Computed values

RPBE on rescaled r²SCAN geometries gives the Cu-F pair (Cu on Al's site and F off-centre on a vacant Al site) in Al (Fm-3m) (108-site supercell, 3.28 Å apart, on lattice sites 3.99 Å apart, sharing 2 host neighbours, F beside 3 Al) (remark: the same calculation in r2SCAN missed its lab check on indium's pairs in Cu and Ag; takes r2SCAN's k-mesh correction, which is too large for this functional; may include binding to the vacancy beside F; may not be converged with the k-mesh) an E_bind (> 0 attractive, < 0 repulsive) of 0.059 eV.